DFT results

When a W monomer on Cu(100) is calculated with DFT-PBEsol (remark: the same calculation in r2SCAN+rVV10 missed its lab check on metal adatoms; functionals disagree on its spin), the Eb of the adatom relative to the free atom (negative = bound) is -4.151 eV.